Calculations on NaSr3PbB3N6 (R-3m) with PET-OMAD-S (machine-learned potential) yield a bulk modulus of 75 GPa.
With r²SCAN, we obtain for Co2GeV (I4/mmm) a bulk modulus of 220 GPa.